Computed values

## baddeleyite-type hafnium dioxide, barium–sulfur complex (Ba_Hf–S_O), ground-state configuration in each charge state
HSE results
remark: its two charges lie on unlike sites or axes; not checked against measurements
Fermi level above EV at which the stable charge state changes between +2 and 0, for a hydrostatic volume change of -1.5%: 2.316 eV
Fermi level above EV at which the stable charge state changes between +2 and 0, for a hydrostatic volume change of +1.5%: 2.317 eV
(+2/0) charge transition level above the VBM at -2% biaxial strain in the (001) plane: 2.410 eV
(+2/0) charge transition level above the VBM at +2% biaxial strain in the (001) plane: 2.290 eV
(+2/0) charge transition level above the VBM at -1% strain under uniaxial stress along [100]: 2.334 eV
(+2/0) charge transition level above the VBM at +1% strain under uniaxial stress along [100]: 2.295 eV